Computed values

KNaZn<sub>2</sub>Sb<sub>2</sub> (potassium sodium zinc antimonide) (P-3m1) / PET-OMAD-S+D3(BJ) (machine-learned potential) / bulk elastic modulus 32 GPa
Pt-Au compound PtAu (R-3m) / EAM (force field) / mean atomic volume 16.0 Å^3/atom
Al<sub>5</sub>InAsSb<sub>5</sub> (P3m1), +3% (11-20) biaxial strain, out-of-plane dimension fixed / r2SCAN (remark: without LO-TO splitting) / highest-frequency Γ mode without LO–TO splitting 334 cm⁻¹
Mg<sub>2</sub>ZnO<sub>3</sub> (magnesium zinc oxide) (Immm), ε_[001] = -0.8%, uniaxial / LMBJ / computed minimum direct band gap 5.666 eV
K<sub>2</sub>CdSnS<sub>4</sub> (potassium cadmium tin sulfide) (C2) / r²SCAN+D3(BJ)-ATM / mean atomic volume 27.9 Å^3/atom
Ti2PtNiGe2 (R3m), -1% uniaxial strain along [0001] / HSE06 / computed band gap 1.19 eV
Ba<sub>2</sub>GeO<sub>4</sub> (I4/mmm), uniaxial ε_[001] = +2%, ε<sub>⊥</sub> = 0 / rSCAN / computed minimum direct band gap 3.325 eV
Al<sub>2</sub>In<sub>2</sub>PAs<sub>3</sub> (P3m1) / SCAN / computed minimum direct band gap 0.860 eV